Relaxed structures from a DFT study of the reaction O-H* + Zr(NEtMe)4 → O-Zr(NEtMe)3* + HNEtMe (first ligand exchange) on amorphous Ta2O5 with 4.7 OH per nm²

They can include metastable forms and reference structures, such as a clean host or a free molecule. Learned potentials proposed many of the starting structures, and made any amorphous part.

A slab (C9H35N3O66Ta24Zr), relaxed in r2SCAN+rVV10 with the first 49 atoms held:
138
Lattice="11.1278 0 0 -0.443 11.4116 0 0 0 32.5" pbc="T T F"
H 3.724 9.519 6
H 2.882 7.387 6.176
O 2.842 9.295 6.318
O 2.924 6.495 6.567
H 0.595 9.244 6.573
H 1.854 0.684 7.546
O 0.745 9.534 7.479
H 6.773 5.905 7.679
O 9.882 7.999 7.74
O 7.698 6.181 7.752
O 4.599 10.291 7.785
O 2.536 0.328 8.125
O 4.84 5.154 8.054
Ta 2.679 9.712 8.248
Ta 3.183 6.081 8.387
O 7.596 0.341 8.471
O 9.711 10.951 8.577
H 5.228 4.593 8.747
O 1.61 5.16 8.701
O 10.525 2.332 8.774
O 10.202 5.142 8.752
Ta 9.133 6.652 8.841
O 3.209 7.957 8.753
Ta 5.841 0.005 9.033
O 1.934 2.64 8.963
Ta 10.502 9.309 9.037
O 4.866 1.625 9.154
Ta 9.224 1.087 9.33
Ta 0.371 3.85 9.551
O 7.918 2.576 9.663
O 1.227 9.525 9.707
Ta 3.028 1.444 9.814
O 8.508 8.423 9.819
O 3.427 10.754 9.916
O -0.254 7.551 10.129
O 3.652 5.793 10.381
O 8.093 5.995 10.474
O 5.946 4.169 10.618
O 5.814 10.594 10.649
Ta 7.89 4.029 10.814
O 9.86 3.814 10.904
O 9.649 0.663 11.041
O 5.704 8.032 10.97
O 10.435 9.963 11.014
O 1.763 1.004 11.234
O 3.557 2.826 11.165
O 1.224 3.877 11.188
Ta 7.494 7.897 11.373
O 2.809 8.551 11.393
Ta 4.335 4.614 11.55
Ta 0.823 8.457 11.523
Ta 4.388 9.511 11.631
Ta 0.228 0.001 12.223
O 1.209 6.724 12.326
O 7.716 9.408 12.467
O 3.755 11.214 12.514
O -0.047 2.031 12.559
O 8.013 3.514 12.586
Ta 1.958 2.7 12.713
O 10.237 8.098 12.731
O 0.997 9.989 12.719
O 5.383 5.516 12.885
Ta 10.045 3.598 12.974
O 2.931 4.583 12.952
O 9.97 5.437 13.004
O 7.705 6.834 13.007
O 4.832 9.004 13.336
O 3.546 2.276 13.71
O 9.697 11.109 13.698
O 1.61 0.861 13.758
O 0.802 3.923 13.835
Ta 1.735 5.869 13.908
Ta 3.456 0.341 14.091
Ta 9.666 7.027 14.094
O 3.062 7.139 14.134
Ta 8.19 10.158 14.167
Ta 6.49 5.961 14.333
O 6.703 11.306 14.256
O 9.402 3.172 14.747
O 0.188 6.673 14.905
O 8.657 8.487 14.972
O 2.878 10.051 15.011
O 8.336 5.686 15.163
Ta 3.959 8.484 15.192
O 6.289 4.292 15.254
O 5.631 7.22 15.298
O 4.813 0.771 15.467
O 2.358 5.213 15.815
Ta 8.021 3.76 15.873
H 2.142 4.279 15.942
Ta 6.513 0.332 16.081
H 0.955 2.811 16.111
O 5.412 9.678 16.12
O 7.991 10.745 16.184
O 7.35 2.032 16.262
H 2.691 2.549 16.492
H 6.08 9.086 16.486
O 3.213 7.763 16.68
H 1.498 1.288 16.777
C 1.661 2.368 16.821
H 8.406 10.309 16.934
H -0.077 8.956 16.983
H 4.692 4.194 17.438
H 1.589 9.164 17.495
O 8.587 4.235 17.601
H 9.808 7.054 17.656
H 9.045 5.051 17.838
Zr 2.323 6.164 17.791
C 0.611 8.83 17.841
O 6.32 0.132 17.974
C 1.432 2.865 18.237
N 0.697 7.415 18.182
N 1.612 4.287 18.434
H 0.413 2.576 18.547
C 4.952 4.135 18.5
C 10.519 6.867 18.486
H 5.487 10.809 18.452
H 5.868 3.546 18.583
H 10.601 5.788 18.644
H 6.007 6.007 18.582
H 0.179 10.78 18.671
H 2.109 2.311 18.914
H 4.156 3.596 19.016
N 3.99 6.365 19.015
H 5.083 8.18 18.972
C 0.149 9.733 18.984
C 5.159 5.517 19.1
H 10.256 9.515 19.304
H 10.068 7.294 19.392
H 3.382 8.332 19.445
C 4.262 7.687 19.529
C 1.404 4.576 19.848
H 0.801 9.619 19.853
H 1.523 5.646 20.077
H 0.388 4.305 20.173
H 5.477 5.412 20.151
H 2.122 4.042 20.49
H 4.556 7.664 20.589

A slab (C9H35N3O66Ta24Zr), relaxed in r2SCAN+rVV10 with the first 49 atoms held:
138
Lattice="11.1278 0 0 -0.443 11.4116 0 0 0 32.5" pbc="T T F"
H 3.724 9.519 6
H 2.882 7.387 6.176
O 2.842 9.295 6.318
O 2.924 6.495 6.567
H 0.595 9.244 6.573
H 1.854 0.684 7.546
O 0.745 9.534 7.479
H 6.773 5.905 7.679
O 9.882 7.999 7.74
O 7.698 6.181 7.752
O 4.599 10.292 7.785
O 2.536 0.328 8.125
O 4.84 5.154 8.054
Ta 2.679 9.712 8.248
Ta 3.183 6.081 8.387
O 7.596 0.341 8.471
O 9.711 10.951 8.577
H 5.228 4.592 8.747
O 1.61 5.16 8.701
O 10.525 2.332 8.774
O 10.202 5.142 8.752
Ta 9.133 6.652 8.841
O 3.209 7.957 8.753
Ta 5.841 0.005 9.033
O 1.934 2.64 8.963
Ta 10.502 9.309 9.037
O 4.866 1.625 9.154
Ta 9.224 1.087 9.33
Ta 0.372 3.85 9.551
O 7.918 2.576 9.663
O 1.227 9.526 9.707
Ta 3.028 1.444 9.814
O 8.508 8.423 9.819
O 3.427 10.754 9.916
O -0.254 7.551 10.128
O 3.652 5.792 10.381
O 8.093 5.994 10.474
O 5.946 4.169 10.618
O 5.814 10.594 10.649
Ta 7.89 4.029 10.814
O 9.86 3.814 10.904
O 9.649 0.663 11.041
O 5.704 8.032 10.97
O 10.435 9.963 11.014
O 1.763 1.004 11.234
O 3.557 2.826 11.165
O 1.224 3.877 11.188
Ta 7.494 7.897 11.373
O 2.809 8.551 11.393
Ta 4.332 4.617 11.555
Ta 0.795 8.427 11.558
Ta 4.365 9.533 11.563
Ta -0.232 11.404 12.235
O 1.246 6.777 12.443
O 7.717 9.393 12.471
O 3.79 11.166 12.524
O -0.036 2.027 12.551
O 8.001 3.515 12.589
Ta 1.958 2.712 12.713
O 10.212 8.073 12.731
O 0.978 9.986 12.723
O 5.373 5.546 12.865
Ta 10.041 3.574 12.99
O 2.929 4.585 12.969
O 9.983 5.413 12.978
O 7.704 6.81 12.988
O 4.904 8.988 13.31
O 3.587 2.252 13.637
O 9.651 11.114 13.689
O 1.612 0.869 13.79
O 0.8 3.912 13.856
Ta 1.765 5.835 14.035
Ta 3.458 0.356 14.089
Ta 9.65 6.97 14.088
Ta 8.177 10.105 14.199
Ta 6.502 5.936 14.322
O 3.111 7.115 14.268
O 6.553 11.059 14.31
O 9.382 3.092 14.729
O 0.149 6.636 14.926
O 2.858 9.97 14.855
O 8.663 8.444 14.974
Ta 4.127 8.567 15.008
O 8.316 5.598 15.124
O 6.205 4.264 15.212
O 5.718 7.255 15.277
O 4.683 0.726 15.556
Ta 7.902 3.607 15.792
O 2.312 5.34 15.894
Ta 6.387 0.113 16.139
O 7.224 1.904 16.07
O 7.968 10.702 16.18
H 1.749 4.744 16.396
O 5.1 9.668 16.359
H 2.913 6.912 16.687
H 1.48 9.709 16.69
O 3.355 7.79 16.758
H 8.361 10.254 16.933
H 7.06 8.439 17.411
H -0.055 10.206 17.384
O 8.362 4.043 17.575
C 0.955 9.874 17.632
H 2.105 0.473 17.943
H 4.974 6.217 17.857
O 6.541 0.098 18.025
H 9.343 8.577 18.202
H 0.878 8.92 18.16
H 8.213 3.437 18.306
Zr 4.097 8.951 18.355
C 7.209 8.383 18.494
C 1.64 10.926 18.486
H 6.176 10.648 18.559
H 4.852 4.665 18.651
H 7.233 7.311 18.744
H 2.644 5.711 18.793
C 4.8 5.741 18.828
H 8.568 10.07 18.801
C 8.57 8.975 18.863
N 2.992 10.573 18.887
N 6.073 9.034 19.145
H 4.051 1.142 19.298
C 3.453 6.11 19.431
H 1.039 11.107 19.393
H 5.613 6.019 19.501
N 3.27 7.54 19.631
C 3.984 0.16 19.786
H 8.857 8.725 19.886
H 4.551 11.311 20.105
H 1.221 7.337 20.153
H 3.353 5.592 20.397
C 2.157 7.783 20.529
C 6.157 8.97 20.599
H 3.358 0.266 20.683
H 1.991 8.853 20.656
H 6.364 7.947 20.946
H 6.936 9.63 21
H 5.209 9.272 21.052
H 2.341 7.343 21.52

A slab (C9H35N3O66Ta24Zr), relaxed in r2SCAN+rVV10 with the first 49 atoms held:
138
Lattice="11.1278 0 0 -0.443 11.4116 0 0 0 32.5" pbc="T T F"
H 3.724 9.519 6
H 2.882 7.387 6.176
O 2.842 9.295 6.318
O 2.924 6.495 6.567
H 0.595 9.244 6.573
H 1.854 0.684 7.546
O 0.745 9.534 7.479
H 6.773 5.905 7.679
O 9.882 7.999 7.74
O 7.698 6.181 7.752
O 4.599 10.291 7.785
O 2.536 0.328 8.125
O 4.84 5.154 8.054
Ta 2.679 9.712 8.248
Ta 3.183 6.081 8.387
O 7.596 0.341 8.471
O 9.711 10.951 8.577
H 5.228 4.593 8.747
O 1.61 5.16 8.701
O 10.525 2.332 8.774
O 10.202 5.142 8.752
Ta 9.133 6.652 8.841
O 3.209 7.957 8.753
Ta 5.841 0.005 9.033
O 1.934 2.64 8.963
Ta 10.502 9.309 9.037
O 4.866 1.625 9.154
Ta 9.224 1.087 9.33
Ta 0.371 3.85 9.551
O 7.918 2.576 9.663
O 1.227 9.525 9.707
Ta 3.028 1.444 9.814
O 8.508 8.423 9.819
O 3.427 10.754 9.916
O -0.254 7.551 10.129
O 3.652 5.793 10.381
O 8.093 5.995 10.474
O 5.946 4.169 10.618
O 5.814 10.594 10.649
Ta 7.89 4.029 10.814
O 9.86 3.814 10.904
O 9.649 0.663 11.041
O 5.704 8.032 10.97
O 10.435 9.963 11.014
O 1.763 1.004 11.234
O 3.557 2.826 11.165
O 1.224 3.877 11.188
Ta 7.494 7.897 11.373
O 2.809 8.551 11.393
Ta 0.81 8.433 11.544
Ta 4.33 4.613 11.555
Ta 4.378 9.508 11.613
Ta -0.22 11.409 12.219
O 1.227 6.767 12.409
O -0.043 2.035 12.544
O 7.703 9.411 12.462
O 3.752 11.189 12.509
O 8.011 3.518 12.589
Ta 1.952 2.711 12.711
O 10.203 8.102 12.707
O 0.993 9.991 12.723
O 5.375 5.502 12.904
Ta 10.049 3.599 12.968
O 2.923 4.586 12.953
O 9.97 5.439 12.984
O 7.691 6.83 13.001
O 4.814 8.987 13.349
O 3.556 2.253 13.67
O 9.677 11.119 13.685
O 1.59 0.869 13.774
O 0.794 3.921 13.841
Ta 1.744 5.832 14.012
Ta 3.428 0.338 14.07
Ta 9.651 7.023 14.075
O 3.088 7.118 14.235
Ta 8.175 10.16 14.16
O 6.645 11.26 14.225
Ta 6.481 5.964 14.347
O 9.426 3.152 14.736
O 0.151 6.674 14.907
O 8.654 8.498 14.966
O 2.873 10.032 14.999
O 8.345 5.683 15.14
Ta 3.998 8.517 15.152
O 5.679 7.274 15.295
O 6.279 4.355 15.351
O 4.759 0.768 15.459
O 2.295 5.259 15.834
Ta 8.052 3.77 15.856
Ta 6.479 0.357 16.034
O 7.305 2.04 16.142
O 5.366 9.707 16.178
O 7.968 10.791 16.159
H 1.809 4.553 16.269
H 6.016 9.135 16.607
H 2.956 6.878 16.772
O 3.322 7.783 16.778
H 8.355 10.363 16.927
H 9.895 7.737 17.215
H 7.79 8.396 17.471
O 8.669 4.091 17.558
H 10.672 6.215 17.606
H 5.268 5.82 17.751
O 6.309 0.236 17.956
H 3.896 4.754 18.008
C 10.29 7.14 18.047
H 5.343 10.959 18.374
C 4.697 5.293 18.519
H 0.021 7.683 18.466
C 7.433 8.446 18.506
H 5.988 3.578 18.602
H 6.609 7.733 18.599
H 7.054 9.452 18.712
H 0.514 4.192 18.815
N 9.269 6.872 19.048
H 4.241 6.042 19.17
C 5.587 4.329 19.293
Zr 8.639 4.955 19.382
C 8.567 8.075 19.463
H 9.282 8.907 19.541
C 0.795 4.584 19.799
H 0.561 5.65 19.829
H 1.877 4.478 19.893
H 4.989 3.771 20.03
N 6.704 4.971 19.978
H 8.154 7.938 20.469
N 9.762 3.9 20.769
H 0.392 2.777 20.892
C 0.075 3.832 20.903
H 5.724 6.571 20.992
C 6.352 5.691 21.184
H 9.406 2.055 21.744
H 8.02 3.153 21.688
H 7.257 6.048 21.694
C 9.106 3.112 21.798
H 0.388 4.231 21.883
H 5.821 5.043 21.895
H 9.357 3.469 22.808

A slab (C9H35N3O66Ta24Zr), relaxed in r2SCAN+rVV10 with the first 49 atoms held:
138
Lattice="11.1278 0 0 -0.443 11.4116 0 0 0 32.5" pbc="T T F"
H 3.724 9.519 6
H 2.882 7.387 6.176
O 2.842 9.295 6.318
O 2.924 6.495 6.567
H 0.595 9.244 6.573
H 1.854 0.684 7.546
O 0.745 9.534 7.479
H 6.773 5.905 7.679
O 9.882 7.999 7.74
O 7.698 6.181 7.752
O 4.599 10.291 7.785
O 2.536 0.328 8.125
O 4.84 5.154 8.054
Ta 2.679 9.712 8.248
Ta 3.183 6.081 8.387
O 7.596 0.341 8.471
O 9.711 10.951 8.577
H 5.228 4.593 8.747
O 1.61 5.16 8.701
O 10.525 2.332 8.774
O 10.202 5.142 8.752
Ta 9.133 6.652 8.841
O 3.209 7.957 8.753
Ta 5.841 0.005 9.033
O 1.934 2.64 8.963
Ta 10.502 9.309 9.037
O 4.866 1.625 9.154
Ta 9.224 1.087 9.33
Ta 0.371 3.85 9.551
O 7.918 2.576 9.663
O 1.227 9.525 9.707
Ta 3.028 1.444 9.814
O 8.508 8.423 9.819
O 3.427 10.754 9.916
O -0.254 7.551 10.129
O 3.652 5.793 10.381
O 8.093 5.995 10.474
O 5.946 4.169 10.618
O 5.814 10.594 10.649
Ta 7.89 4.029 10.814
O 9.86 3.814 10.904
O 9.649 0.663 11.041
O 5.704 8.032 10.97
O 10.435 9.963 11.014
O 1.763 1.004 11.234
O 3.557 2.826 11.165
O 1.224 3.877 11.188
Ta 7.494 7.897 11.373
O 2.809 8.551 11.393
Ta 4.331 4.611 11.553
Ta 0.791 8.438 11.552
Ta 4.367 9.522 11.561
Ta 0.216 0.002 12.228
O 1.235 6.77 12.412
O -0.042 2.034 12.542
O 7.709 9.397 12.468
O 3.763 11.15 12.513
O 8.004 3.521 12.589
Ta 1.945 2.718 12.721
O 10.211 8.082 12.72
O 0.996 9.996 12.717
O 5.38 5.509 12.874
Ta 10.044 3.589 12.989
O 2.929 4.585 12.976
O 9.972 5.425 12.972
O 7.686 6.811 12.991
O 4.892 8.999 13.323
O 3.563 2.231 13.637
O 9.689 11.105 13.701
O 1.583 0.868 13.792
O 0.796 3.922 13.856
Ta 1.774 5.873 14.003
Ta 3.424 0.326 14.07
Ta 9.636 6.989 14.083
O 3.108 7.135 14.233
Ta 8.176 10.153 14.177
O 6.689 11.285 14.221
Ta 6.507 5.9 14.331
O 9.399 3.093 14.731
O 0.146 6.662 14.908
O 8.637 8.454 14.95
O 2.86 9.983 14.945
Ta 4.173 8.585 15.047
O 8.328 5.609 15.137
O 6.251 4.215 15.214
O 5.654 7.163 15.298
O 4.72 0.753 15.464
Ta 7.953 3.613 15.827
O 2.299 5.421 15.918
Ta 6.397 0.15 16.074
O 5.3 9.717 16.088
O 7.327 1.91 16.199
O 7.942 10.654 16.201
H 1.65 4.936 16.437
H 10.656 8.964 16.352
H 2.889 6.831 16.505
H 1.062 9.785 16.464
O 3.27 7.739 16.76
H 8.131 9.972 16.853
C 0.161 9.533 17.039
H -0.353 10.475 17.286
H 9.181 7.629 17.365
H 2.308 11.39 17.484
O 8.456 4.109 17.59
O 6.215 0.147 17.99
H 10.248 6.395 18.03
N 0.495 8.769 18.232
H 8.36 3.488 18.318
C 9.633 7.259 18.288
H 5.108 10.932 18.334
H 3.792 1 18.443
C 3.04 0.201 18.518
Zr 2.49 8.549 18.495
H 3.128 5.62 18.59
H 1.342 1.521 18.74
H 8.821 6.916 18.933
C 10.468 8.324 18.991
N 3.219 10.411 19.081
H 9.832 9.194 19.228
C 1.821 0.704 19.285
H 0.647 11.312 19.407
H 5.349 6.238 19.517
C 3.235 5.811 19.664
H 4.975 4.536 19.812
N 2.773 7.167 19.944
H -0.305 7.928 19.948
C 4.686 5.56 20.059
H 2.576 5.092 20.173
H 2.089 1.079 20.274
H 4.973 0.052 20.368
C 3.805 10.639 20.398
H 4.339 9.746 20.733
H 4.844 5.705 21.129
H 3.058 10.888 21.164
C 2.505 7.442 21.341
H 2.085 8.448 21.458
H 1.775 6.732 21.753
H 3.407 7.398 21.964
